DFT results

Compound; Symmetry; Case; Method; Remark; Result
silver (111) surface, bare before adsorption, with 4.6 × 10¹⁴ O atoms/cm² adsorbed; -; reaction 1/2 O2(g) → O(surface), 0.86 nm² surface cell; RPBE//r2SCAN+rVV10; "r2SCAN+rVV10 missed its lab check; a rebuilt layer, which a real surface needn't reach"; "integral reaction energy at this coverage, averaged from zero coverage -0.07 eV; mean energy change of the reaction on going from 3.5 nm⁻² to this coverage -0.20 eV"
amorphous In-Zn-O with In:Zn = 5:1; -; "Zn atom (bonded to 4 O; to 5 O without the defect; 3.13 Å from the defect) at an O vacancy holding one H (charge +1; as H on metal; the missing O was bonded to 4 In; nearest metals In at 2.0 Å, In at 2.4 Å, In at 2.5 Å, In at 2.7 Å and Zn at 3.1 Å)"; LAK on r2SCAN geometries; "such values missed their lab check; a learned potential made the glass"; ⁶⁷Zn quadrupolar coupling constant C_Q 45.5 MHz
the aqueous cleavage of the Si-Ge bond of Si(GeH3)(OH)F-GeH3 (a cluster model of SiGe) by OH⁻; -; 3 further explicit waters, etchant at 1 mol/L, associative path; LC-ωPBE-D3(BJ)/SMD//B3LYP-D4; this method missed its lab check; ΔG of the product complex vs. separated reactants (25 °C) -113.0 kJ mol⁻¹
an NbOI2-type monolayer of TiOCl2; -; uniform polarization reversal at fixed lattice, at the transition state; r2SCAN+rVV10; not checked against measurements; "minimum Ti–O distance for 6-fold coordinated Ti 1.68 Å; longest Ti-O distance for 6-coordinate Ti 2.06 Å; minimum Ti–Cl distance for 6-fold coordinated Ti 2.42 Å; longest Ti-Cl distance for 6-coordinate Ti 2.43 Å"
a-BN with sp² hybridization; -; reaction B-N + HCl → B-Cl + H-N of one molecule with one B-N bond, attack on the B of an BN3 unit at one 1.44 Å bond chosen for a low saddle point, leaving N shared by 3 B at 106° and 112° to that bond; PBE0-D3(BJ) on r2SCAN+rVV10 geometries; "barely checked against measurements; the glass is a bond-switching model; probably about 0.2 eV too low, to judge by coupled cluster on molecules; the highest of 2 saddles; next to no barrier is left with zero-point energy"; barrier to reaction from the molecule's energetically most favourable state beside the bond 0.05 eV
(100)-oriented Si0.5Ge0.5 in the 2×1 dimer reconstruction with one chemisorbed Cl at every dimer atom; -; "surface Ge atom (bonded to Cl and Si, and to F and N of the adsorbate; 1.2 Å below the adsorbate-free surface's top heavy atom) beside reacted NF3 (split into FN (on Ge and Si), F (on Si) and F (on Ge)), adsorbed at an areal density of 0.82/nm²"; HSE06 ΔSCF on r2SCAN+rVV10 geometries; "one random arrangement of the alloy; a 3p hole stands in for the 3d one; other products may be lower"; "Ge 3d5/2 core-level binding energy (CLBE, from the surface's pre-adsorption vacuum level, aligned to one measured peak) 36.91 eV; Ge 3d5/2 BE shift from the substrate signal 1.80 eV"
Ru (10-13)[1-210] STGB (hcp); -; uniaxial strain along the GB normal at 0 K with no lateral strain, 44-site bicrystal supercell, shortest dimension 2.7 Å, 13 Å between GBs, E_cut = 450 eV, zero strain at the clean bicrystal length, positive in tension; r2SCAN meta-GGA; -; "normal stress at 0% strain -0.2 GPa; normal stress at 3% strain 16.0 GPa; normal stress at 6% strain 28.1 GPa; normal stress at 9% strain 36.2 GPa; normal stress at 9.75% strain 37.4 GPa; normal stress at 10.5% strain 36.1 GPa"
reaction Ni(Me-amd)* → Ni(CH3NC(CH3)NCH2)* + H* on Al-terminated NiAl(100); -; Me-amd: N,N'-dimethylacetamidinate; harmonic transition-state theory on RPBE//rev-vdW-DF2; the barrier may be too low, as DFT didn't follow the whole path; "log₁₀ of the forward rate constant k_f (s⁻¹) at 200 °C 7.2; log₁₀ of the forward rate constant k_f (s⁻¹) at 300 °C 8.3; log₁₀ of the forward rate constant k_f (s⁻¹) at 400 °C 9.0; log10 of the reverse rate coefficient in s⁻¹ per surface site at 300 °C, for unit coverages of the reacting species 3.9"
clean (11-20) surface of the 4H polytype of SiC; -; "surface Si atom (bonded to 3 C, and to O of the adsorbate; 0.1 Å below the adsorbate-free surface's top heavy atom; one of 3 alike) beside adsorbed atomic O, adsorbed at an areal density of 0.93/nm²"; HSE06 ΔSCF on r2SCAN+rVV10 geometries; a bond of the surface opens; "Si 2p3/2 core-level binding energy (CLBE, from the surface's pre-adsorption vacuum level, aligned to one measured peak) 106.11 eV; Si 2p3/2 BE shift from the substrate signal 0.55 eV"
InF3(01-12); -; "ligand transfer F* + BCl3 → Cl* + BFCl2, which hands Cl to a top In atom (originally bonded to 6 F; already with 2 Cl in place of as many F), 1.17 nm² surface cell"; r2SCAN+rVV10; -; zero-point correction to the adsorption energy before reaction 0.01 eV
diamond cubic Si; Fd-3m; N on Si's site next to S on Si's site, in its lowest form at each charge; r2SCAN meta-GGA; -; "V_rel (q = +1, E_F = VBM) -20.7 Å3; Ω_rel for q = +1 with E_F at the conduction-band minimum -23.5 Å3; change in formation energy per unit tensile biaxial strain in the (001) plane for charge state +1 with the Fermi level at the valence band maximum 158 meV/%; strain derivative of the defect formation energy for uniaxial stress along [110] (tensile strain positive), charge state +1, E_F at the VBM, minimum over defect orientations -15 meV/%; formation energy change per unit tensile strain under [110] uniaxial stress, highest value over orientations, q = +1, E_F at the valence band maximum 163 meV/%"
amorphous In-Zn-O with In:Zn = 1:1; -; Zn atom (bonded to 4 O at 1.96 to 2.05 Å), non-defective cell, melt-quench realization 6; HSE06 on r2SCAN geometries; "such values missed their lab check; a learned potential made the glass"; ⁶⁷Zn quadrupolar coupling constant C_Q 15.1 MHz
HfSi2; Cmcm, orthorhombic; free-standing 0.41 nm diameter [001] nanowire, 3 atoms/cell, cell formula HfSi2; r2SCAN meta-GGA; "magnetic here, unlike the bulk, perhaps spuriously; functionals differ widely on its moments; another spin state competes"; density of states at the Fermi level 0.749 states/(eV atom)
a-InGaZnO (In:Ga:Zn = 2:1:3); -; Zn atom (bonded to 3 O at 1.89 to 1.93 Å), non-defective cell, melt-quench realization 7; HSE06 on r2SCAN geometries; "such values missed their lab check; a learned potential made the glass"; ⁶⁷Zn quadrupolar coupling constant C_Q 52.5 MHz
interstitial H in amorphous Sn-Zn-O with an Sn/Zn atomic ratio of 1/2; -; E_F at CBM, ½H2 as reference state, 154-atom structure no. 1; HSE06 (relaxed in HSE06); "a learned potential made the glass; the activation energy is too high, to judge by measurements on In-Ga-Zn oxides"; combined formation (lowest) and long-range migration energy, E_f + E_b, in the +1 charge state 0.14 eV
gas-phase ion-pair formation e⁻ + Te(OiPr)2 → Te(OiPr)⁻ + OiPr⁺ (rearranged) + e⁻; -; -; B2GP-PLYP-D3(BJ)//ωB97X-D3(BJ); not checked against measurements; thermodynamic threshold energy at 0 K 6.27 eV
gaseous Rh(C2H5)2Cl; -; -; ωB97X-D3(BJ); -; total dipole moment 5.50 D
Rh(EtCp)(chd) adsorbed on Rh(111) precovered with 1.3 (EtCp) per nm²; -; 1.57 nm² cell, chd: 1,3-cyclohexadiene; rev-vdW-DF2; -; "smallest bond length between C of the adsorbate and Rh of the surface 2.33 Å; longest intra-adsorbate C-C bond length 1.54 Å; longest Rh–C bond in the adsorbed species 2.40 Å"
hydrogenated a-Si containing 10 atomic percent hydrogen (represented by H12Si108); -; reaction Si-H + H2S → Si-SH + H2 of one molecule with one Si-H bond, representative site, Si–H bond 1.49 Å, attacked Si bound to 2 H and 2 Si, leaving H bound to 1 Si; r2SCAN+rVV10; "this method missed its lab check on reaction energies; a learned potential made the glass; some cells of the glass have a lower form"; reaction energy (relative to the gas-phase molecule and pristine glass, by-product in the gas phase, negative if exothermic) -0.52 eV
aqueous cleavage of the Si-Ge bond of Si(OH)-Ge at a corner of a ten-atom cage cut from silicon and capped with H, as on a (111) face, with Si elsewhere (a cluster model of SiGe) by HF2⁻; -; 3 added explicit waters, c(etchant) = 1 mol/L, associative path instead of the lowest path located; PBE0-D3(BJ)/SMD//B3LYP-D4; "this method missed its lab check; ωB97M-V's barriers for Ge and SiGe are far above those from measured etch rates"; activation free energy at 25 °C (largest rise from the reactants or any earlier minimum) 71.5 kJ mol⁻¹
an O vacancy near the interface of Al2O3 on In-terminated InP(001); -; 0.1 Å into the amorphous Al2O3 from interface 1, the upper cation-terminated (001) face of InP against Al2O3, at a site bonded to 1 Al + 2 In; TASK; "one site in one model; shallow levels aren't counted; includes a wider rearrangement of the stack; a charge may be bound only by the small cell; a lower structure may be missing"; "stable defect charge at E_F − E_V = 0, with E_V that of InP 2 e; stable charge state for the Fermi level at the InP conduction band minimum -1 e"
amorphous SiO2 surface with Si-CH3 species at an areal density of 4.1 nm⁻²; -; O atom (bonded to H, and to Si of the surface) of intact adsorbed OH, adsorbed at an areal density of 0.69/nm²; r2SCAN ΔSCF on r2SCAN+rVV10 geometries; "not checked against measurements; one small patch, and a learned potential made the glass; at best metastable, as a reacted form is lower; a bond of the surface opens"; "shift in O 1s core ionisation energy relative to oxygen attached to 2 H in H2O gas -2.51 eV; initial-state contribution to the oxygen 1s chemical shift from oxygen with 2 bonded hydrogen neighbours in H2O vapour -0.43 eV; final-state effect on the O 1s core-electron binding energy shift from O bonded to 2 H in gaseous H2O -2.08 eV"
gaseous S(NHMe)(NEtMe); -; name: (ethylmethylamido)(methylamido)sulfur; r2SCAN-D4//ωB97X-D3(BJ); not checked against measurements; "VIE 7.95 eV; adiabatic IE 6.97 eV"
the reaction Ni(CH2CHCH2)2* → Ni(CH2CHCH2)* + CH2CHCH2* on Ni/Si-terminated NiSi(111) precovered with 7.8 Ni per nm²; -; 1.16 nm² cell; harmonic transition-state theory on RPBE//rev-vdW-DF2; "an adsorbed state may be short-lived; the barrier may be far too high, as the path may not begin at the reactant's lowest pose; may be too fast, as any rise to the separated fragments isn't counted"; "log₁₀ of the forward rate constant k_f (s⁻¹) at 200 °C 7.4; log₁₀ of the forward rate constant k_f (s⁻¹) at 300 °C 8.3; log₁₀ of the forward rate constant k_f (s⁻¹) at 400 °C 9.0"
silicon-rich hydrogenated amorphous silicon nitride (SiN:H) with 13% H (modelled as Si52N56H16); -; reaction Si-N + HBr → Si-Br + H-N of one molecule with one Si-N bond, at the bond with the lowest transition state found; r2SCAN on r2SCAN+rVV10 geometries; "barely checked against measurements; the glass is a bond-switching model; probably about 0.2 eV too low, to judge by coupled cluster on molecules; the molecule may have easier ways to react; the attacked bond doesn't fully break"; barrier to reaction from the molecule's energetically most favourable state beside the bond 0.06 eV
NbSi2; P6222, hexagonal; vacancy-mediated migration of Pt, substitutional on the Nb site, paired with a Nb vacancy, chemical potentials limited by the elemental phases or spontaneous vacancy formation, competing compounds neglected; PBEsol on r2SCAN geometries; "the same calculation in r2SCAN missed its lab check; an upper bound; diffusion in real samples may be far faster"; "activation energy for diffusion including vacancy formation in the niobium-rich limit 8.46 eV; activation energy for diffusion including vacancy formation in the silicon-rich limit 6.48 eV"
ZnEt2 adsorbed on GaN(10-10), with one OH on each top Ga and one H on each top N; -; coverage 1.01 per nm², intact; r2SCAN+rVV10; -; "Bader net charge on the adsorbed molecule or its fragments -0.03 e; vacuum level shift upon adsorption 0.39 eV"
reaction MoH2Cp2* → MoH2(Cp)* + (Cp)* on Si-terminated tetragonal MoSi2(112) precovered with 3.6 N(CH3)2 per nm²; -; surface cell area 1.65 nm²; harmonic transition-state theory on optB88-vdW//rev-vdW-DF2; "the same calculation in rev-vdW-DF2 missed its lab check on clean surfaces' barriers; a lower path may have been missed; DFT didn't follow the whole path; may be too fast, as any rise to the separated fragments isn't counted"; "log₁₀ of the forward rate constant k_f (s⁻¹) at 200 °C -4.1; log₁₀ of the forward rate constant k_f (s⁻¹) at 300 °C -1.0; log₁₀ of the forward rate constant k_f (s⁻¹) at 400 °C 1.2; log10 of the reactive uptake coefficient at 300 °C, excluding site blocking by the layer -13.3"
amorphous Ga-Zn-O with Ga:Zn = 1:1; -; "O atom (bonded to 2 Ga and 1 Zn; 3.91 Å from the defect) at an O vacancy holding two H (charge +2; as one H on metal and a hydroxyl; the missing O was bonded to 2 Ga and 1 Zn; nearest metals Ga at 1.7 Å, Ga at 1.9 Å, Zn at 2.3 Å, Zn at 2.7 Å and Ga at 3.4 Å)"; r2SCAN meta-GGA; "not checked against measurements; a learned potential made the glass; without the cell's charged background, about 0.2 eV higher per unit of positive charge; with the core hole its sign may differ"; "O 1s XPS binding energy shift (initial-state approximation) referenced to the mean of all O sites in the defect-free film -0.16 eV; defect-induced initial-state shift in the O 1s binding energy of the same atom 0.01 eV"
amorphous Ga-Zn-O with Ga:Zn = 1:2; -; "O atom (neighbours Ga at 1.85 Å (which has 4 O), Ga at 1.92 Å (4 O), Zn at 1.96 Å (4 O); 2.76 Å from the defect) at an O vacancy (charge 0; the missing O was bonded to 2 Ga and 1 Zn; nearest metals Zn at 1.5 Å, Ga at 1.9 Å, Ga at 2.4 Å, Zn at 3.2 Å and Zn at 3.4 Å), broadening = 1 eV, energy calibrated to expt. ZnO peak"; r2SCAN with a full core hole; "such values missed their lab check; a learned potential made the glass"; "E_onset (O K-edge, σ = 0.25 Mb) 532.30 eV; O K-edge XAS intensity-weighted average energy (IWAE, 528–548 eV) 538.59 eV; energy position of peak 1 of 3 in the O K-edge X-ray absorption near-edge structure 534.4 eV; energy of the 2nd of 3 maxima in the oxygen K-edge X-ray absorption spectrum 538.3 eV; energy of the 3rd of 3 absorption maxima at the oxygen K edge 542.0 eV"
amorphous In-Ga-O with In:Ga = 1:1; -; "H atom (of a hydroxyl; nearest O at 1.014 and 1.57 Å; its O has Ga at 1.87 Å (which has 4 O), Ga at 1.88 Å (4 O)) at interstitial H (charge +1; as a hydroxyl; nearest metals Ga at 2.3 Å, Ga at 2.4 Å, Ga at 2.7 Å, Ga at 2.8 Å and In at 2.9 Å)"; LAK on r2SCAN geometries; "such values missed their lab check, which had only other elements; a learned potential made the glass"; "²H quadrupole coupling C_Q (eQV_zz/h) 0.158 MHz; EFG asymmetry parameter η 0.19"
inward diffusion of O at the Al-terminated RuAl(100) surface; -; the most weakly bound atom of an adsorbed layer of 5.6 O atoms/nm² (4 per cell), with the others left on the surface, from its most stable site on the surface to that up to 2.15 Å deep; r2SCAN+rVV10 + harmonic transition-state theory on rescaled rev-vdW-DF2 geometries and vibrations; "not checked against measurements; rough, as the saddle is mainly a motion of other atoms; the saddle leads to a state with another adatom moved"; "log₁₀[k(200 °C)/s⁻¹] -23.7; log₁₀[k(300 °C)/s⁻¹] -17.3; log₁₀[k(400 °C)/s⁻¹] -12.9"